Calculated properties

Task: estimate the RPBE//rev-vdW-DF2 result for *AlF$_3$ → *AlF$_2$ + *F on NiAl(100) (Al-terminated).
Answer: activation energy from the adsorbed reactant 0.40 eV and apparent activation barrier, referenced to the gas-phase reactant -1.69 eV

Q: What does RPBE//rev-vdW-DF2 give for Ni(CH$_2$CHCH$_2$)$_2$* → Ni(CH$_2$CHCH$_2$)(CH$_2$CHCH)* + H* on the Ni-terminated δ-Ni$_2$Si(100) surface (b < a < c setting) with 5.7 Cl/nm² preadsorbed (slab cell with a surface area of 1.05 nm²) (remark: the reactant is unbound in this method, so this means little)?
A: The activation energy from the adsorbed reactant is 1.19 eV.

Q: What does DD-r²SCAN give for the P–vacancy complex (P$_{N}$–V$_{Ga}$) in wurtzite GaN in P6$_3$mc (spin state with total moment 0 μB for defect charge -1 and 1 μB for defect charge -2) (remark: the same atoms are lower as another defect; a lower electronic state was found; such barriers missed their lab check, and real ones can be far lower)?
A: The classical thermal barrier for electron capture from the 1D configuration-coordinate model, starting charge state -1 is 0.00 eV and the ΔE$_b$ for e⁻ capture (Marcus), initial charge state -1 is 0.01 eV.

Q: What does r²SCAN-D4/SMD//B3LYP-D4 give for the aqueous oxidation of the Si-P bond of SiH2(OH)-PH2 (a cluster model of phosphorus-doped silicon) by H2O2 with HCl (3 further explicit waters, etchant at 1 mol/L, its parts already together, a second alternative to the lowest path found, multistep oxidation) (remark: this method missed its lab check)?
A: The effective activation Gibbs energy at 25 °C (maximum rise above the lowest preceding minimum, reactants included) is 48.4 kJ mol⁻¹.

Q: What does HSE06 give for the C–Nb complex (C$_{O}$–Nb$_{Zr}$) in monoclinic ZrO$_2$ in P2$_1$/c (charge -2, spin 1/2, on the O site with 4 Zr at a mean 2.21 Å, about C1 symmetry, nucleus: Zr with 6 O at 2.08 to 2.30 Å and 1 C at 2.15 Å, 3.3 Å from the atom with the most spin)?
A: The Voronoi atomic spin population ρ is 0.000 electrons and the l = 0 projected spin population in the atom's PAW sphere is -0.001 electrons.

Q: What does GGA-PBEsol give for a perovskite SrZrO$_3$ supercell of 8 formula units with 1 Zr replaced by Al and another 1 by Ta (minimum-energy arrangement found, unstressed, SG P$\bar{1}$, axes of the pseudocubic cell labeled a ≤ b ≤ c, single domain, T = 0 K, fixed strain) (remark: the same calculation in r2SCAN+rVV10 missed its lab check)?
A: The mean static dielectric constant ε$_0$ is 50.1, the static ε$_r$ (E ∥ a) is 45.7, the zero-frequency dielectric constant for E ∥ b is 51.1 and the static permittivity parallel to the c axis is 53.6.

Task: estimate the LAK on r²SCAN geometries result for an O atom (bonded to 1 In, 1 Ga and 1 Zn; 3.13 Å from the defect) at interstitial H (charge -1; as H on metal; nearest metals Zn at 1.6 Å, In at 1.9 Å, Ga at 2.5 Å, Ga at 3.0 Å and Ga at 3.4 Å) in amorphous mixed oxide of indium, gallium and zinc in the atomic proportions 1:1:2 (remark: such values missed their lab check; a learned potential made the glass; usually not the lowest form at this charge; includes a lasting rearrangement of the glass).
Answer: ¹⁷O NMR quadrupolar coupling parameter C_Q 4.64 MHz

Q: What does ωB97M-V with measured sublimation enthalpies give for the reaction Co(acac)2(g) + CH3CH(CH3)OH(g) → Co(s) + CH3C(CH3)O(g) + 4 C2H4(g) + 2 CO2(g) (acac: acetylacetonate) (remark: this method missed its lab check)?
A: The ΔH$_{rxn}$(298 K) is 2.57 eV.

Q: What does PBEsol at r²SCAN's lattice give for the C–C complex (C$_{O}$–C$_{O}$) in polar orthorhombic HfO$_2$ in Pca2$_1$ (charge -1, at a 4-fold site of O, C1 symmetry, local vibrational mode: the 2nd highest of 2, an asymmetric Hf-C-Hf stretch) (remark: its lab check passed, but had no case like this; may lie within the host's longitudinal optical band)?
A: The harmonic vibrational wavenumber is 802 cm-1.

Q: What does ωB97M-V/C-PCM//B3LYP-D4 give for the aqueous cleavage of the Sn-O bond of Sn(CH3)2(OH)-OSn(OH)2CH3 (a cluster model of a tin-oxo resist) by acid hydrolysis with H3O⁺ (3 further explicit waters, etchant at 1 mol/L, hydrolysis) (remark: this method missed its lab check; rough, as its top isn't a saddle; the metal has fewer neighbors than in many solids, so may react far more easily than its film; the metal may hold too few waters; ωB97M-V's barriers on metals are below measured ones; forms with a further bridge, which can be much lower, were left out)?
A: The effective activation Gibbs energy at 25 °C (maximum rise above the lowest preceding minimum, reactants included) is 40.7 kJ mol⁻¹ and the decadic logarithm of the Eyring–Polanyi rate per bond in s⁻¹ at 25 °C with etchant at 1 mol dm⁻³ is 5.7.

Q: What does HSE06 give for the Te–C complex (Te$_{Si}$–C$_{i}$) in Si-I (spin state with total moment 1 μB for defect charge +1 and 0 μB for defect charge 0) (remark: such energies were too low in their lab check)?
A: The vertical emission energy for radiative electron capture at charge state +1 is 0.45 eV, the vertical defect-to-conduction-band transition energy, initial charge 0 is 0.65 eV, the vertical luminescence energy for valence-band hole capture, initial defect charge 0 is 0.49 eV and the vertical photoionization energy for hole emission from charge state +1 is 0.69 eV.

Q: What does r²SCAN on HSE06 geometries give for Si on Al's site next to Si on Al's site in alpha-Al2O3 in R-3c (charge -1, spin 1/2, about C3 symmetry, nucleus: Al with 6 O at 1.84 to 2.01 Å, 4.37 Å from the atom with the most spin, mean of 3 alike) (remark: this charge is never the stable one)?
A: The ²⁷Al C$_Q$ is 2.95 MHz and the Voronoi atomic spin population ρ is 0.003 electrons.

Task: estimate the r²SCAN+rVV10//rev-vdW-DF2 result for the reaction Ru(OH)* → Ru* + OH* on Al/Ru-terminated RuAl(110) (remark: this method puts whole depositions too far uphill; the slab's lower magnetic state isn't used).
Answer: ΔE$_r$ (each adsorbed species calculated separately) 0.03 eV

Q: What does LAK on r²SCAN geometries give for an O atom (bonded to 4 In; to 3 In without the defect; 3.42 Å from the defect) at an O vacancy (charge +2; the missing O was bonded to 3 In and 1 Ga; nearest metals In at 2.4 Å, In at 2.4 Å, Ga at 2.5 Å, In at 2.6 Å and Ga at 3.1 Å) in In-Ga-O in the amorphous phase (In:Ga at. ratio 1:1) (remark: such values missed their lab check; a learned potential made the glass; includes a lasting rearrangement of the glass)?
A: The ¹⁷O NMR quadrupolar coupling parameter C_Q is 1.48 MHz.

Q: What does r²SCAN+rVV10 give for an N atom (in N2; bonded to N, and to 3 Ta of the surface; one of 2 alike) of reacted N2O (split into N2 (on Ta) and O (on Ta)) on pristine Ta(110) (0.81 nm⁻² coverage) (remark: other products may be lower)?
A: The interatomic distance between bonded N atoms is 1.38 angstrom, the shortest N–Ta bond length to the surface is 2.11 angstrom, the longest N–Ta(surf) bond length is 2.17 angstrom and the vertical offset Δz from the highest non-H atom of the pre-adsorption surface is 1.3 angstrom.

Q: What does optB88-vdW on rev-vdW-DF2 geometries give for an ordered monolayer of the alcohol C12H26O (R-OH → RO* + ½ H2, R = dodecyl) on bare Au(111) (4.58 molecules per nm², 1 per cell) (remark: not checked against measurements; noisy by about 0.05 eV; without the herringbone reconstruction)?
A: The work function Φ of the uncoated substrate is 5.46 eV.

Q: What does PW6B95-D3(BJ)//ωB97X-D3(BJ) give for gaseous Ir(CH3C(O)O)F5 (remark: the doublet is spin-contaminated, so the true gap may be twice this; strong spin-orbit coupling is left out)?
A: The doublet energy relative to the quartet state is 22.6 kJ mol⁻¹.

Task: estimate the HSE06 result for an N atom (bonded to 1 Si at 1.74 Å, 1 Al at 2.00 Å and 2 Ga at 2.02 to 2.05 Å; bonded to the added Si; 1.3 Å into the Al0.25Ga0.75N from the interface at the metal face (0001) of Al0.25Ga0.75N) at a Ga dangling bond (backed by three N) with Si in place of the Ga (charge +2; 1.6 Å into the Al0.25Ga0.75N from the interface at the metal face (0001) of Al0.25Ga0.75N) in a stack of SiO2 on the polar faces of Al0.25Ga0.75N (remark: one small model of the interface).
Answer: ground-state intrinsic atomic orbital (IAO) charge on the nitrogen atom -0.96 e

Task: estimate the HSE06-D3(BJ)//r²SCAN+rVV10 result for the reaction O-Sn(OMe)3* + NH3 → O-Sn(NH2)(OMe)2* + MeOH (co-reactant's ligand exchange; following O-H* + Sn(OMe)4 → O-Sn(OMe)3* + MeOH; the grafted Sn is bonded to one O and one OH of the surface) on (101)-oriented alpha-cristobalite SiO$_2$ with a silanol number of 4.9 OH/nm2 (all single silanols) (A$_{cell}$ = 1.63 nm²).
Answer: E$_{LUMO}$ − E$_{vac}$ of the slab after reaction, with any gaseous byproduct removed -2.10 eV

Task: estimate the PBEsol on HSE06 geometries result for the Ca–Ti complex (Ca$_{Ga}$–Ti$_{Ga}$) in beta-Ga$_2$O$_3$ (charge +1, spin 1/2, on the Ga site with 6 O at a mean 2.00 Å and the Ga site with 6 O at a mean 2.00 Å, about C1 symmetry, nucleus: Ti with 6 O at 1.81 to 2.11 Å, part of the defect, 5.12 Å from the atom with the most spin) (remark: not checked against measurements).
Answer: ⁴⁷Ti QCC 13.1 MHz

Q: What does r²SCAN+rVV10 give for the reaction Ge-Ge + H2S → Ge-SH + H-Ge of one molecule with one Ge-Ge bond in amorphous phase of GeSe (at one 2.5 Å bond picked for a low product and as typical, with the attacked Ge bonded to 3 Se and 1 Ge, and the leaving Ge to 4 Ge at angles of 82°, 107° and 112° to the bond) (remark: a learned potential made the glass)?
A: The zero-point vibrational energy correction for the pre-reactive complex with respect to the separated molecule and glass is 0.09 eV, the zero-point energy (ZPE) contribution to the transition state energy, referenced to the isolated molecule and the empty glass is 0.01 eV and the zero-point energy correction to the reaction energy (relative to the free gas and the empty glass) is 0.05 eV.

Q: What does rev-vdW-DF2 give for the transfer of one chlorine atom from SiH$_3$Cl* to the surface, leaving SiH$_3$*, on CoSi(100) (Co/Si-terminated, 3.4 preadsorbed CO/nm²) (slab cell with a surface area of 1.17 nm²) (remark: this method missed its lab check on clean surfaces' barriers; the barrier may be too high, as the path starts above the reactants' lowest state)?
A: The activation barrier for the back reaction starting from separately adsorbed products is 0.62 eV and the apparent activation barrier, referenced to the gas-phase reactant is -1.19 eV.

Q: What does ωB97M-V/SMD//B3LYP-D4 give for the TS1 structure on the aqueous-phase pathway for Si–Ge scission of Si(GeH$_3$)(OH)$_2$-GeH$_3$ (a molecular model of SiGe) by the OH⁻ anion (no further explicit waters, etchant at 1 mol/L, associative path; at this point: Si-O forms and H transfer)?
A: The Si-Ge WBO (bond to leaving group) is 0.88, the intrinsic atomic orbital partial charge on the central silicon atom is 1.19 e, the IAO partial charge of the leaving germanium atom is 0.13 e and the Wiberg bond index (WBI) for the incipient Si–O bond is 0.18.

Q: What does DD-PBE0 on HSE06 geometries give for S on C's site next to vanadium (V, which isn't a vacancy) on Si's site in 4H-SiC in P63mc (4H polytype, charge +2, spin 1/2, on the quasi-cubic site of C and the quasi-cubic site of Si, about Cs symmetry, nucleus: Si with 4 C at 1.86 to 1.90 Å, 3.23 Å from the atom with the most spin, mean of 2 alike)?
A: The Voronoi atomic spin population ρ is 0.004 electrons.

Q: What does r²SCAN give for an O atom (bonded to 3 In and 1 Ga; 2.76 Å from the defect) at an O vacancy (charge +2; the missing O was bonded to 2 In and 1 Ga; nearest metals In at 2.0 Å, In at 2.3 Å, Ga at 2.5 Å, In at 3.1 Å and In at 3.4 Å) in amorphous In-Ga-Zn oxide (In:Ga:Zn = 2:1:1) (remark: such values missed their lab check; a learned potential made the glass; includes a lasting rearrangement of the glass)?
A: The ¹⁷O NMR quadrupolar coupling parameter C_Q is -2.61 MHz and the η$_Q$ is 0.62.

Q: What does RPBE//rev-vdW-DF2 give for the reaction Hf(CH3O)(MeCp)2(NH2)* → Hf(CH3OH)(MeCp)2(NH)* on Hf/N-terminated HfN(100) (remark: this method puts whole depositions too far uphill; a pose with a barely broken bond is lower)?
A: The ΔE$_r$ (each adsorbed species calculated separately) is 2.16 eV.

Q: What does r²SCAN give for C_i near the a-HfO$_2$/a-InGaZn$_4$O$_7$ interface (6.0 Å into the amorphous InGaZn4O7 from interface 2, bonded to 3 O at charge +4) (remark: one site in one model; shallow levels aren't counted; includes a wider rearrangement of the stack)?
A: The Fermi-level-independent charge state in the band gap of amorphous InGaZn$_4$O$_7$ is 4 e.

Task: estimate the rev-vdW-DF2 with HSE06 band edges result for In at the Zn position (In$_{Zn}$) in ordered Mg$_{0.125}$Zn$_{0.875}$Se in F$\bar{4}$3m (ordered alloy, 4b site with 4 Se nearest neighbors at an average distance of 2.47 Å, chemical potentials set to those of the pure elements) (remark: not checked against measurements).
Answer: formation energy for E$_F$ in the middle of the band gap 0.53 eV and ground-state defect charge for E$_F$ − E$_V$ = E$_g$/2 1 e

Task: estimate the harmonic transition-state theory on RPBE//rev-vdW-DF2 result for *Rh(CH$_2$CHCH$_2$)$_2$ + *O → *Rh(CH$_2$CHCH$_2$)(CH$_2$CHCH) + *OH on Rh(100).
Answer: log10 of the site-normalized forward rate constant in s⁻¹ at unit coverages, 200 °C 4.6, log10 of the site-normalized forward rate constant in s⁻¹ at unit coverages, 300 °C 6.0, log10 of the site-normalized forward rate constant in s⁻¹ at unit coverages, 400 °C 7.0 and base-10 logarithm of the per-site reverse rate constant in s⁻¹ at 300 °C and unit coverages 3.8

Q: What does HISS give for an O vacancy with added 2 H near the interface of Si4O5N2 on Si(001) (0.6 Å into the Si from interface 2) (remark: one site in one model; a metastable level in HSE06; the same calculation in HSE06 missed its lab check)?
A: The E(+2/+1) − E$_V$, with E$_V$ of Si is 0.82 eV.

Q: What does LDA give for monoclinic (P21/c) HfO2 with La on 6.25% of the cation sites and V on 6.25% of the cation sites (stress-free, one quasi-random Hf28La2V2O64 cell) (remark: not checked against measurements)?
A: The shortest axis of the pseudocubic unit cell is 5.068 angstrom, the middle pseudocubic lattice parameter is 5.141 angstrom and the longest cell edge in the pseudocubic setting is 5.280 angstrom.

Task: estimate the LC-ωPBE-D3(BJ)/SMD//B3LYP-D4 result for the reaction H$_3$PO$_4$ + Hf(OH)$_3$(NHHf(OH)$_3$) ⟶ P(O)(OH)$_2$(OHf(OH)$_3$) + Hf(OH)$_3$(NH$_2$) (aqueous) (pure water as a continuum only, non-dissociated solutes at 1 mol/L) (remark: checked against only a few measurements).
Answer: G(products) − G(reactants) at 25 °C -95.0 kJ mol⁻¹